SCAN+rVV10 run on intermetallic MgY2Sc (110) [P4mm], t_film = 14.9 Å finished: work function = 3.27 eV
r2SCAN run on MnFe2PdNi2 [P4mm], (110) surface, 7.4 Å film finished: work function = 4.47 eV
vdW-DF3-opt1 run on intermetallic V2Mo5 (100) [C2/m], t_film = 9.6 Å finished: work function = 4.38 eV
rVV10 run on ZrReS4 (zirconium rhenium sulfide) [C2/m], 2D form, 1L nanosheet finished: work function = 5.80 eV
PBEsol run on Co2Pt5Ni3 [C2/m], (100) surface, 12.2 Å film finished: work function = 4.96 eV
r2SCAN run on Y3Fe2B2N3 (100) [I4/mmm], t_film = 6.8 Å finished: work function = 3.17 eV
rev-vdW-DF2 run on intermetallic CaNi2In2 (001) [C2/m], t_film = 9.7 Å finished: work function = 4.19 eV
r²SCAN+rVV10 run on intermetallic Nb8In (110) [I4/mmm], t_film = 13.9 Å finished: work function = 4.63 eV
MS-B86bl run on Ni2CuSb [Fm-3m], (110) surface, 4.2 Å film finished: work function = 4.42 eV
r2SCAN run on intermetallic MgNi (10-10) [P6_3/mmc], t_film = 4.3 Å finished: work function = 3.71 eV
HSE06 run on intermetallic Hf5Mn4Ru (110) [P4/mmm], t_film = 8.9 Å finished: work function = 4.30 eV
HSE06 run on YScPd2, (110) film, about 7 Å thick, with Pt for the outermost Pd finished: work function = 3.38 eV
r²SCAN+D3(BJ) run on intermetallic MgLa2Y (110) [P4mm], t_film = 5.2 Å finished: work function = 2.96 eV
PBEsol run on TaNbWSi6 (tantalum niobium tungsten silicide) [Fmm2], (100) slab, t_film = 9.2 Å finished: work function = 4.17 eV
WC run on stage-1 LiC6 (10-10), t_film = 3.7 Å finished: work function = 6.19 eV
r²SCAN+rVV10 run on L21-TiNi2Al (110), t_film = 8.2 Å finished: work function = 4.36 eV
LDA run on TiNiGe2 (titanium nickel germanide) [P4/nmm], (100) slab, t_film = 3.7 Å finished: work function = 4.76 eV
PBEsol run on AuCoF6 (gold cobalt fluoride), neutral vacant Au site in a sheet, 32-atom simulation cell finished: work function = 7.78 eV
r²SCAN+SOC run on HfTa4C5 [I4/m], (110) surface, 10.0 Å film finished: work function = 3.79 eV
rev-vdW-DF2 run on intermetallic LaRu (11-20) [P6_3/mmc], t_film = 7.3 Å finished: work function = 3.43 eV
PBEsol run on LaRuSi2 (lanthanum ruthenium silicide) [P2_1/m], (010) slab, t_film = 8.2 Å finished: work function = 3.75 eV
PBEsol run on HfMn2P2 (hafnium manganese phosphide) [I4/mmm], (100) slab, t_film = 3.8 Å finished: work function = 4.58 eV
HSE06 run on intermetallic WRh2 (001) [I4_1/amd], t_film = 22.9 Å finished: work function = 4.99 eV
rVV10 run on intermetallic YbGa2Al2 (100) [I4/mmm], t_film = 4.1 Å finished: work function = 4.23 eV